Calculated properties

Calculations on wz-GaN:Zn,Zr with 8.33% Zn and 8.33% Zr as percentages of all cation sites ((0001) film at +2% biaxial strain, one quasi-random Ga40Zn4Zr4N48 cell, single domain) with r2SCAN meta-GGA (remark: not checked against measurements) yield a piezoelectric stress coefficient e33 of 1.42 C/m2, a piezoelectric stress coefficient e31 of -0.27 C/m2, a piezoelectric stress coefficient e15 of -0.16 C/m2 and an e31,f of -0.72 C/m2.